With r²SCAN, we obtain for La₃Sn₇/InAlP₂(001) an interfacial energy γ of -0.19 J/m^2.

Calculations on NbZn3 on c-BN(001) with r²SCAN yield an interfacial energy γ of 4.23 J/m^2.

Calculations on PdSn on GaAs(001) with r²SCAN yield an interfacial energy γ of 0.94 J/m^2.

With r²SCAN, we obtain for VNi₃/SiGe(110) an interfacial energy γ of 0.17 J/m^2.

With r²SCAN, we obtain for YC2 on AlGaAs2(110) an interfacial energy γ of -0.25 J/m^2.

Calculations on In on ZnS(001) with r²SCAN yield an interfacial energy γ of -0.01 J/m^2.

With r²SCAN, we obtain for Nb₆C₅/O-terminated diamond(001) an interfacial energy γ of -1.66 J/m^2.

Calculations on MoNi₃/3C-SiC(110) with r²SCAN yield an interfacial energy γ of 1.93 J/m^2.

Calculations on TaAl₃/Si(110) with r²SCAN yield an interfacial energy γ of 1.24 J/m^2.

With r²SCAN, we obtain for AuSn on Ga2AsSb(001) an interfacial energy γ of 0.57 J/m^2.

With r²SCAN, we obtain for TaSi₂/Si(001), with Hf segregated at the interface an interfacial energy γ of 1.24 J/m^2.

With r²SCAN, we obtain for V₃Pd/InAlP₂(110) an interfacial energy γ of 0.35 J/m^2.

Calculations on LaPd₃/SiGe(110) with r²SCAN yield an interfacial energy γ of -0.22 J/m^2.

With r²SCAN, we obtain for CuAl₂/AlAs(110) an interfacial energy γ of 1.11 J/m^2.

With r²SCAN, we obtain for PtIn₂/GaAs(110) an interfacial energy γ of 0.93 J/m^2.

Calculations on CaSi on Si(111), with segregated Ag with r²SCAN yield an interfacial energy γ of 0.57 J/m^2.

With r²SCAN, we obtain for Y₃Au₂/GaAs(001) an interfacial energy γ of -1.33 J/m^2.

Calculations on ZrW₂/4H-SiC(0001) with r²SCAN yield an interfacial energy γ of 0.60 J/m^2.

Calculations on TaPt2 on ZnO(10-10) with r²SCAN yield an interfacial energy γ of 0.91 J/m^2.

With r²SCAN, we obtain for Ni2Si on Si(110) an interfacial energy γ of 1.03 J/m^2.

Calculations on ScGa₂/CdS(000-1) with r²SCAN yield an interfacial energy γ of -0.38 J/m^2.

Calculations on LaRh₃/ZnTe(001) with r²SCAN yield an interfacial energy γ of -0.46 J/m^2.

With r²SCAN, we obtain for Zr₂Ag/SiGe(110) an interfacial energy γ of -1.29 J/m^2.

Calculations on Ti2AlC on ZnO(10-10) with r²SCAN yield an interfacial energy γ of -3.11 J/m^2.